{"compound": "Al5PSb4", "space_group": "R3m", "system": "(11-20) face, film thickness 8.5 Å", "method": "HSE06", "mean distance to the nearest neighbour [Å]": 2.559, "distance between the film's outermost nuclei [Å]": 7.200, "shortest distance between two atoms [Å]": 2.317}
{"compound": "BaMn2Ge2", "space_group": "I4/mmm", "system": "(100) face, film thickness 8.1 Å", "method": "SOGGA", "density of states within about 0.2 eV of the Fermi level [states/eV per atom]": 0.615, "spin polarisation near the Fermi level [%]": -20.43, "largest spin moment on one atom [μB]": 2.755}
{"compound": "zero-dimensional perovskite Cs4PbBr6", "system": "Cu substituting for Pb (Cu_Pb), site fraction 1/4", "method": "PBEsol+D3", "remark": "doubtful: it includes the strain energy of another functional's geometry", "substitution energy [eV]": 2.93}
{"compound": "fluorite-type PtAl2", "system": "Au substituting for Al (Au_Al), site fraction 1/16", "method": "r2SCAN", "remark": "doubtful", "substitution energy [eV]": 1.53}
{"compound": "Cd2HgTe3", "space_group": "Pmn21", "system": "(100) surface, 9.2 Å film", "method": "PBEsol", "theoretical band gap [eV]": 1.11}
{"compound": "Ni7Al", "space_group": "I4/mmm", "system": "(100) face, film thickness 5.2 Å", "method": "r2SCAN+rVV10", "work function [eV]": 4.92}
{"compound": "La2Pd4Zn3Hg", "space_group": "C222", "method": "MACE-MPA-0 (machine-learned potential)", "transverse speed of sound in a polycrystal [km/s]": 1.362, "elastic Debye temperature [K]": 167.5}
{"compound": "MgV2O2F8", "system": "neutral V vacancy in a sheet, 26-atom cell", "method": "LDA+U", "remark": "doubtful", "ionization energy [eV]": 9.27}